Computed values

amorphous InGaZnO$_4$ with a surface OH density of 6.9 nm⁻², Si atom (in ClH2OSi; bonded to H, O and Cl, and to O of the surface) of the adsorbed product of the step O-SiHCl2* + H2O → O-SiHCl(OH)* + HCl (earlier: SiHCl3 binds at O-H and loses Cl as HCl), 0.86 nm⁻² coverage; r2SCAN+rVV10 (remark: one small patch, and a learned potential made the glass; the surface is metastable, as it has a lower form; the product may have lower forms); bond length Si-H 1.47 Å; bond length Si-O 1.60 Å; bond length Si-Cl 2.12 Å; bond length Si-O (to the surface) 1.60 Å; height above the adsorbate-free surface's top heavy atom 0.8 Å